Calculations on AsClSe (No. 11) with rVV10 yield a lattice constant a of 6.032 Å, a lattice constant b of 3.793 Å, a lattice constant c of 6.604 Å, a density of 4.163 g/cm³, a mean distance to the nearest neighbour of 2.650 Å and a β of the conventional cell of 91.31 °.